Calculated properties

| formula | space group | theory | field gradient Vzz (N) [×10²¹ V/m²] | field gradient's asymmetry (N) | quadrupole coupling size (N) [MHz] | highest NQR line (N) [MHz] | field gradient Vzz (Ga) [×10²¹ V/m²] | field gradient's asymmetry (Ga) |
|---|---|---|---|---|---|---|---|---|
| C7H9Cl3GaN | P-1, triclinic | r2SCAN+rVV10 | -3.53 | 0.27 | 1.74 | 1.42 | -1.02 | 0.35 |